Calculated properties

We ran r2SCAN0 on elpasolite Cs2NaScF6 and found that its formation energy is -3.67 eV/atom.

When Cr2VO5 (C2/c) is calculated with r2SCAN+U, the volume is 10.0 Å³/atom.

We ran r2SCAN+rVV10 on Li4PrZnSb3 (R3m) and found that its formation energy is -0.76 eV/atom.

When CrMnFe4As2 (P2_1/m) is calculated with r2SCAN meta-GGA, the formation energy is -0.17 eV/atom.